rev-vdW-DF2//r2SCAN+rVV10 gives the reaction PH3(g) → PH2* + H* (dissociative adsorption) at the two atoms of one dimer (bare As and bare As) on clean GaAs(001) with the β2(2×4) reconstruction (the dimer is a top one, 2.55 nm² cell) (remark: r2SCAN+rVV10 missed its lab check on barriers) an activation energy with respect to the adsorbed reactant of 1.42 eV, a transition-state energy relative to the separated reactants of 0.80 eV and a barrier for the back reaction out of an intermediate of 1.03 eV.
rev-vdW-DF2 gives an ordered monolayer of the thiol C11H24S (R-SH → RS* + H*, R = undecyl, H* on a surface anion) on adsorbate-free Cu2O(111) (4.84 molecules per nm², 3 per cell) (remark: this kind of calculation missed its lab check; a non-stoichiometric surface may be more stable; the molecules pull a cation off the surface, and may etch it) a molecular layer thickness, taken as the vertical distance from the uncoated surface's top atom to the layer's top atom, H not counted of 13.4 Å.
LDA on r2SCAN geometries predicts that shear displacement by [001] across the (110) plane in Al1 Ir1 [Pm-3m] (under 3% tensile strain along the plane's normal, counting the work against that constant stress) (remark: not checked against measurements) has an unstable stacking-fault energy, also relaxed sideways of 481 mJ/m².
PBE0-D3(BJ)//ωB97X-D3(BJ) predicts that gaseous Fe(CO)3(PH3) (name: tricarbonyl(phosphine)iron) (remark: not checked against measurements; a ground state's spin is unsure) has a VIE of 7.35 eV, an adiabatic ionization energy of 6.74 eV and a vertical electron affinity (VEA) of 0.93 eV.
rev-vdW-DF2 gives solid Rh(C8H12)(C9H7) (C8H12 has SMILES CC1=C(C)C(C)=C1C, C9H7 has SMILES c1cc[c-]2cccc2c1) (molecular crystal, space group P21, 2 formula units per primitive cell, hypothetical packing copied from the Co analogue) a volumetric mass density of 1.554 g/cc, a lattice parameter along the unique axis of 8.061 Å and a lowest optical phonon frequency at q = 0 of 34 cm⁻¹.
r2SCAN+rVV10 predicts that a Ge dangling bond bonded to two O atoms and one Ge atom near the interface between GeO2 and Ge(001) in model 2 (1.1 Å into the amorphous GeO2 from interface 1, total charge 0, reaction: Ge• + H2 → Ge-H + H) (remark: one path at one site in one model; the products have a lower arrangement; not checked against measurements) has a reverse barrier of 0.04 eV and a reaction energy of 1.28 eV.
optB88-vdW//rev-vdW-DF2 gives Cl-precovered (8.2 nm⁻²), Al-terminated θ-CuAl2(001) with adsorbed Al(CH3)2Cl (1.46 nm² cell) (remark: the same calculation in rev-vdW-DF2 missed its lab check on clean surfaces; the surface itself rearranges; it binds differently on the clean surface) a shift in adsorption energy vs. the clean surface (positive if weaker) of 0.80 eV.
r2SCAN+rVV10//rev-vdW-DF2 gives CHCHCHCH adsorbed on the Mo(110) surface (remark: the same calculation in rev-vdW-DF2 missed its lab check) a reaction energy of formation from gaseous CH4 and gaseous H2 of 2.56 eV.
r2SCAN predicts that the point defect In_Ni in MnP-type nickel monosilicide (remark: not checked against measurements) has a trace of the relaxation volume tensor of 15.3 Å^3, a rate of change of formation energy with (001) in-plane biaxial tensile strain of -257 meV/% and a strain coefficient of the formation energy for uniaxial stress along [100], tension positive of -47 meV/%.
RPBE gives off-center substitutional O at the Al site in Al1 Mo3 [Pm-3n] (remark: not checked against measurements) an E_f − E_f,min for O sites, Mo-rich limit bounded by zero native defect formation energy of 0.37 eV, an E_f − E_f,min for O sites, Al-rich limit bounded by zero native defect formation energy of 2.25 eV and a relative formation energy of O (most stable site = 0) at chemical potentials midway between the two limits of 1.31 eV.
r2SCAN+rVV10//rev-vdW-DF2 gives the reaction Ru(PhEt)(chd)* + O* → Ru(cyclo[C(CHCH3)CHCHCHCHCH])(chd)* + OH* on Ru(0001) (PhEt: ethylbenzene, chd: 1,3-cyclohexadiene) (remark: this method puts whole depositions too far uphill) an energy change of the surface reaction, each species adsorbed on its own of -2.13 eV.
PBEsol on r2SCAN geometries gives Sn on N's site at the I2 stacking fault on (0001) in InN [P63mc] (charge -1) (remark: not checked against measurements) a dopant segregation energy at the site closest to the fault plane, taken from the side of the polar fault with the lower dopant energy, negative values meaning segregation is favored of -0.120 eV.